crystal & symmetry & case & theory & remark & result \\
\hline
SiO₂-covered Si₃N₄ & - & Si dangling bond (backed by two N and one O) (charge 0; spin moment 1 μB; 0.7 Å into the amorphous Si3N4 from the interface; nearest its centre are Si at 0.0 Å, O at 1.6 Å and N at 1.7 Å) in a stack & PBEsol on HSE06 geometries & atoms' shifts narrowly missed their lab check; one small model of the interface & initial-state N 1s BE with the defect minus that without it, for one atom 3.5 Å from the defect center 0.01 eV; initial-state O 1s BE with the defect minus that without it, for one atom 3.7 Å from the defect center 0.01 eV; initial-state Si 2p BE with the defect minus that without it, for one atom 3.7 Å from the defect center 0.00 eV \\
4H-SiC (P63mc) doped with bismuth to 3.0×10²¹ cm⁻³ (6.25% of the carbon sites) & - & periodic supercell, dopant charge state q = 0, h site next to 4 Si, undoped r2SCAN cell parameters, site point group 3m, SOC not included & LAK on r²SCAN geometries & not checked against measurements; another form is close in energy, and other methods may prefer it; the valence band edge is ill-defined & calculated mean energy of the lowest majority-spin impurity band in the gap (above the valence band edge) 0.38 eV; calculated bottom of the lowest majority-spin impurity band in the gap (above the valence band edge) 0.02 eV; calculated top of the lowest majority-spin impurity band in the gap (above the valence band edge) 0.87 eV; occupied fraction of the lowest majority-spin defect band in the energy gap 100 %; share on Bi of the lowest majority-spin impurity band in the gap 31 %; share on Bi's neighbors of the lowest majority-spin impurity band in the gap 18 % \\
MoSe₂ (4 layers, stacking order AbA BcB CaC AcA) & - & site order: bottom to top, uppercase = anion & DFT (LDA) & not checked against measurements & absolute VBM position (referenced to the vacuum above) -5.225 eV; CBM energy referenced to the top-surface vacuum level -4.385 eV \\
hydroxylated (0001) surface of α-Al₂O₃ at a bridging OH coverage of 15.3 nm⁻² & - & band of the bend of OH bonded to two Al and Hf (mixed with the bend of OH bonded to two Al; the highest in wavenumber of 3 such; one mode per cell) at the reacting site after the step O-H* + O-HfCl3* → (O)2HfCl2* + HCl (earlier: HfCl4 binds at O-H and loses Cl as HCl), 1.4 nm² supercell & rev-vdW-DF2 & not checked against measurements; the product may have lower forms & out-of-plane IR intensity per cell 150 km/mol \\
AlN(0001) slab in which three of every four top aluminum atoms carry NH₂ and the fourth carries NH₃ & - & reaction NH2* + aniline → NHPh* + NH3, 1.00 nm² surface unit cell & rev-vdW-DF2//r²SCAN+rVV10 & not checked against measurements; the polar slab has an unscreened field & ΔEr for forming the adsorbed products from the non-interacting reactants 0.09 eV \\
non-crystalline Si₃N₄ with 4.3 surface NH₂ and 4.3 surface NH per square nanometer & - & RuO4 adsorbed on a full inhibitor layer of butyltrihydroxysilane (bound by Si(nBu)(OH)3 + NH2* → SiC4H11O3* + NH3; 3.4 per nm²), less one molecule per cell,, 1.16 nm² surface unit cell & transition-state theory on r²SCAN+rVV10 & not checked against measurements; one patch of a glass that a learned potential made; the reference layer relaxed to a lower form; the slab has a lower form; with estimated vibrations & molecular desorption activation energy from the local Arrhenius slope at 250 °C 0.72 eV; log10 of the pre-exponential for desorption of the adsorbed molecule without reaction, in s⁻¹, at 250 °C 15.4; decadic logarithm of the molecular desorption rate constant in s⁻¹ at 150 °C 6.8; decadic logarithm of the molecular desorption rate constant in s⁻¹ at 250 °C 8.4; decadic logarithm of the molecular desorption rate constant in s⁻¹ at 350 °C 9.5 \\
Mg in place of one Si atom in the top plane of the Ni/Si-terminated NiSi(111) surface & - & axes b < a < c & r²SCAN+rVV10 on rescaled rev-vdW-DF2 geometries & the same calculation in rev-vdW-DF2 missed its lab check on pure metals & energy to replace one silicon atom with magnesium using the elemental solids as reservoirs -0.28 eV; segregation energy E_seg with respect to the same type of site at a depth of 4.9 Å (negative if this site is favoured) -0.98 eV \\
gas-phase reaction Sc(Me-amd)Cp2 → ScCp2 + Me-amd & - & Me-amd: N,N'-dimethylacetamidinate & r²SCAN-D4//PBE0-D3(BJ) & not checked against measurements & ΔH_rxn at 298 K 421.4 kJ/mol \\
clean C54 TiSi₂(001) surface & - & intact adsorbed thiophene, adsorbed at a surface density of 0.64 × 10¹⁴ per cm² & r²SCAN on r²SCAN+rVV10 geometries & the thin slab distorts; the surface is metastable, as it has a lower form & electron work function (EWF) with adsorbate 3.60 eV \\
antipolar orthorhombic (Pbca) ZrO2 with Al on 6.25% of the cation sites and compensating vacancies on 1.56% of the O sites & - & clamped to the polar phase's (001) plane at -1% biaxial strain, in its own lowest orientation, one quasi-random Zr30Al2O63 cell & DFT (LDA) & not checked against measurements & relative energy (polar Pca2_1 film = 0) 1.4 meV per formula unit \\
Mn-for-Ti substitution at the (100) 180° domain wall of tetragonal BaTiO₃ & - & coherently strained on SrTiO₃, defect in the 0 charge state at (0.5, 0.5, 0.5) of the non-polar reference cell, areal defect density on the wall 1/65 Å⁻² & r²SCAN on r²SCAN+rVV10 geometries & not checked against measurements & energy of attraction between the defect and the domain wall (negative if they repel) 0.010 eV; unsigned energy difference of the defect between the two domains 0.000 eV \\
H on O's site in a stack of amorphous SiO2 between TaN(001) electrodes with 4.0 more O per nm² & - & 2.6 Å from the electrode's outer plane at interface 1, at a site bonded to 1 Si + 1 Ta, 8.0×10¹³ per cm² & DFT-PBEsol & one site in one model; only its sign was checked against measurements & ΔΦe, positive for increasing effective work function -0.19 eV \\
single magnesium atom substituted into the molybdenum lattice 2.1 Å beneath the (110) face & - & - & rev-vdW-DF2 & this method missed its lab check on pure metals & energy to replace one molybdenum atom with magnesium using the elemental solids as reservoirs 0.88 eV; segregation energy E_seg with respect to the same type of site at a depth of 4.4 Å (negative if this site is favoured) 0.13 eV \\
H-covered Ge(111) with one adatom bound to each topmost Ge & - & etch step (*Ge)3GeH + HF(g) → (*Ge)2GeHF + *GeH (HF breaking the Ge-Ge back bond), 1.25 nm² supercell & transition-state theory on r²SCAN+rVV10 & this method missed its lab check on barriers & log10 of the elementary-step rate per free surface site in s⁻¹ from the gas at p = 1 Torr and T = 25 °C -25.3; log10 of the elementary-step rate per free surface site in s⁻¹ from the gas at p = 1 Torr and T = 250 °C -13.1; log10 of the elementary-step rate per free surface site in s⁻¹ from the gas at p = 1 Torr and T = 600 °C -6.5; log₁₀[k(25 °C)/s⁻¹] for reaction from the adsorbed complex -18.9 \\
Sn-substituted wurtzite Zn₀.₆₇Mg₀.₃₃O (cation-site fraction 4.17%) with compensating cation vacancies (cation-site fraction 4.17%) & - & σ = 0, single SQS configuration, Zn₂₈Mg₁₆Sn₂O₄₈ & DFT-PBEsol & the same calculation in r2SCAN+rVV10 missed its lab check & ordinary component of the high-frequency dielectric tensor, E ⊥ c 4.09; out-of-plane optical dielectric constant (parallel to c) 4.21 \\
alpha-quartz silicon(IV) oxide & P3₂21 & Pd dopant on a Si site, N↑ − N↓ equivalent to 1 μB at q = -1 and 0 μB at q = -2, higher-lying local minimum at q = -1 & HISS & a lower state was found; such values missed their lab check & vertical emission energy for recombination of a conduction band electron with the defect in charge state -1 2.16 eV; vertical optical ionization energy, electron to the conduction band, initial charge state -2 4.67 eV; Eem for hole capture at q = -2 (vertical, if radiative) 4.30 eV; Franck-Condon photoionization energy for hole release from charge -1 6.81 eV \\
aqueous [TaF6]⁻ & - & octahedral, singlet & ωB97M-V/SMD//B3LYP-D4 with 12 explicit outer waters & - & Σq_IAO(outer H2O) -0.15 e \\
3C-SiC (F-43m) with Te on 6.25% of the C sites (3.0×10²¹ cm⁻³) & - & periodic array of neutral dopants, at the undoped r2SCAN lattice & DFT-r2SCAN & not checked against measurements & average linear lattice strain if the cell were allowed to relax 2.115 %; linear lattice strain per unit dopant concentration 7.00 Å3; calculated bandgap shift caused solely by the dopants' lattice strain 0.041 eV \\
H interstitial in amorphous In-Ga-Zn-O (In:Ga:Zn = 1:1:4) & - & simulation cell of 156 atoms, sample ID 1 & r²SCAN + transition-state theory & a learned potential made the glass; not checked against measurements & ratio of proton to deuteron diffusivity at 100 °C 2.9; ratio of proton to deuteron diffusivity at 200 °C 2.1; ratio of proton to deuteron diffusivity at 300 °C 1.8; ratio of proton to deuteron diffusivity at 400 °C 1.6 \\
HfO2 & Pca21 & Si on Hf's site, charge +1, spin 1/2, about C1 symmetry, nucleus: Hf with 7 O at 2.00 to 2.72 Å, 2.72 Å from the atom with the most spin & PBEsol on HSE06 geometries & the electron may be partly the host's own; the isotropic part lacks core polarization & ¹⁷⁷Hf isotropic hyperfine parameter a_iso -4.60 MHz; b(¹⁷⁷Hf) in A∥ = a + 2b 0.20 MHz \\
H-passivated Si(100)-2×1 with each dimer atom bonded to one H & - & reaction Si-H* + BuPO3H2 → Si-O2P(OH)Bu* + H2 (BuPO3H2 = butylphosphonic acid), supercell area 1.18 nm², p_gas = 10 Pa & transition-state theory on ωB97M-V//r²SCAN+rVV10 & r2SCAN+rVV10 missed its lab check on sticking probabilities & Ea(from adsorbed state, 250 °C) in the Arrhenius rate law 1.01 eV; log10 of the forward rate constant from the adsorbed state (s⁻¹) at 250 °C 2.0; log10 of the reverse rate constant in s⁻¹ at 250 °C -4.3; log10 of the fraction of impinging molecules that react at 250 °C -9.9 \\
gaseous SiH(OEt) & - & name: ethoxohydridosilicon & ωB97M-V without VV10//ωB97X-D3(BJ) & not checked against measurements & rotationally averaged electronic polarisability in the static limit 9.27 Å3 \\
monoclinic (P21/c) Hf₀.₅Zr₀.₅O₂ with Gd on 6.25% and Si on 3.12% of cation sites and compensating vacancies on 1.56% of O sites & - & σ = 0, single SQS configuration, Zr₁₅Hf₁₄Gd₂SiO₆₃ & r²SCAN+rVV10 & - & average QTAIM atomic charge of Gd 2.20 e; average QTAIM atomic charge of Hf 2.72 e; average QTAIM atomic charge of Zr 2.68 e; average QTAIM atomic charge of Si 3.31 e; average QTAIM atomic charge of O -1.36 e \\
gas-phase dissociation B(O)Me → BMe + O & - & - & ωB97M-V//ωB97X-D3(BJ) & not checked against measurements & BDE(0 K) 9.23 eV \\
gas-phase reaction Nb(nPr)F4 → NbF4 + nPr & - & - & r²SCAN-D4//PBE0-D3(BJ) & not checked against measurements & enthalpy of bond dissociation at 298 K 217.2 kJ/mol \\
ZrPdSb & Pnma & r2SCAN structure, axes b < a < c & HSE06 + Boltzmann transport with a constant relaxation time & the same calculation in r2SCAN missed its lab check on Hall coefficients for a constant mean free path & normal Hall coefficient at 295 K (low field along a, negative for n-type conduction) 13.5 ×10⁻¹⁰ m³/C; low-field ordinary Hall constant at 295 K for a field applied along the b direction (positive if hole-like) 5.44 ×10⁻¹⁰ m³/C; ordinary Hall resistivity per unit field ρH/B at 295 K for weak B along c (negative for electron-like conduction) 10.5 ×10⁻¹⁰ m³/C; 295 K ordinary Hall coeff. (low field, avg. over directions, − for electrons, + for holes) 9.80 ×10⁻¹⁰ m³/C \\
palladium at the Σ9 (221)[11̄0] symmetric tilt grain boundary in fcc copper & - & 1 solute atom per 0.77 nm² & DFT-r2SCAN & this method missed its lab check & solute segregation energy to the lowest-energy site from a substitutional site in bulk Cu (negative if bound) -0.11 eV \\
AlCl₃ on amorphous InGaZnO₄ with 6.9 OH/nm² & - & coverage 0.86 × 10¹⁴ cm⁻², molecular state & HSE06-D3//r²SCAN+rVV10 & not checked against measurements; one small patch, and a learned potential made the glass; the surface is metastable, as it has a lower form; a bond of the surface opens & adsorption energy E_ads, with ½ E(Al₂Cl₆) as the adsorbate reference -2.20 eV \\
CHCHCHCC adsorbed on Ru(10-11) & - & - & rev-vdW-DF2 & - & net adsorbate charge (Bader partitioning of the electron density) -1.09 e; adsorption-induced work function shift Δφ for a surface area of 0.93 nm² per adsorbate -0.45 eV; highest harmonic wavenumber of the adsorbate 3019 cm-1 \\
gas-phase dissociative ionization e⁻ + V(O)Me3 → V(O)Me2⁺ + CH3 + 2 e⁻ & - & - & ωB97M-V//ωB97X-D3(BJ) & not checked against measurements & thermochemical onset at 0 K 10.49 eV \\
wurtzite GaN with Lu on 16.7% of the cation sites & - & (0001) film at +3% biaxial strain, one quasi-random Ga40Lu8N48 cell, uniform polarization reversal through the layered hexagonal structure & DFT-r2SCAN & the same calculation in r2SCAN+rVV10 missed its lab check; real films switch at far lower fields & Ec,int from the path's maximum slope, forward direction 27.1 MV/cm; Ec,int from the path's maximum slope, backward direction 27.2 MV/cm \\
an adlayer of CH3C on Si-terminated TaSi2(10-12) & - & 1.53 nm² cell & optB88-vdW//rev-vdW-DF2 & not checked against measurements; the surface itself rearranges & mean energy of formation per adsorbate from CH₄(g) and H₂(g) at 7.9 per nm² 1.91 eV; mean energy of formation per adsorbate from CH₄(g) and H₂(g) at 8.5 per nm² 2.00 eV; mean energy of formation per adsorbate from CH₄(g) and H₂(g) at 9.8 per nm² 2.20 eV; mean energy of formation per adsorbate from CH₄(g) and H₂(g) at 10.5 per nm² 2.33 eV \\